DFT results

amorphous phase of In-Ga-Zn-O with 3:2:1 cation stoichiometry, O atom (neighbours Ga at 1.94 Å (which has 5 O), Zn at 1.94 Å (4 O), In at 2.03 Å (5 O)), quenched, defect-free, sample ID 3, 1 eV broadening applied, energy calibrant: measured ZnO peak by LAK with a full core hole on r²SCAN geometries (remark: not checked against measurements; a learned potential made the glass) -> absolute height of the 1st of 2 peaks in the oxygen K-edge absorption spectrum 1.14 Mb, O K-edge absorption cross section at the 2nd of 2 peaks 0.65 Mb
amorphous In-Zn-O with In:Zn = 1:2, O atom (neighbours Zn at 1.95 Å (which has 4 O), Zn at 2.03 Å (4 O), In at 2.06 Å (6 O), Zn at 2.26 Å (5 O)), quenched, defect-free, sample ID 7, 1 eV broadening applied, energy calibrant: measured ZnO peak by LAK with a full core hole on r²SCAN geometries (remark: not checked against measurements; a learned potential made the glass) -> absolute height of the 1st of 2 peaks in the oxygen K-edge absorption spectrum 0.95 Mb, O K-edge absorption cross section at the 2nd of 2 peaks 0.58 Mb